| Formula | Space group | Case | Theory | Remark | Result |
|---|---|---|---|---|---|
| TaW4Mo4 | - | (100)-oriented film, about 10 Å thick (on the ordered crystal's own axes), with Nb for the outermost Mo | DFT-PBEsol | - | mean nearest-neighbor separation 2.673 angstrom; thickness t measured between outermost atomic centres 7.936 angstrom; distance from a substituent to the closest unsubstituted atom of the slab 2.614 angstrom |
| InGa2AsSb2 | Imm2 | - | r2SCAN+D4 | - | formation energy -0.27 eV atom⁻¹ |
| InGaTe2 | P-3m1 | ultrathin sheet, 1 layer | HSE06+D3 | doubtful | ionization energy 5.82 eV |
| LaLu5Nb2O14 | C2/m | - | SevenNet-0 (machine-learned potential) | - | bulk elastic modulus 140 GPa |
| Sc4In3N7 | Immm | zinc-for-indium substitution (Zn_In) (site 2 of 2), 1 in 6 | hybrid DFT (HSE06) | - | calculated widest DOS gap near the Fermi level E_F 2.584 eV; calculated occupied-unoccupied gap 0.000 eV |
| Ge5Si2 | R3m | neutral Ge vacancy (site 1 of 10), 42-atom cell | DFT-PBEsol | - | calculated occupied-unoccupied gap 0.000 eV |
| Ti2Pd2InGa | P-6m2 | neutral missing indium atom (v_In), 36-atom cell | hybrid DFT (HSE06) | - | average DOS within approximately ±0.4 eV of the Fermi level 0.471 states/eV per atom |
| TiRuIrAl | F-43m | (110) face, 10.7 Å film | DFT (r2SCAN) | - | mean nearest-neighbor separation 2.571 angstrom; slab thickness d between the centres of the outermost atoms 8.791 angstrom; shortest interatomic distance d_min 2.490 angstrom |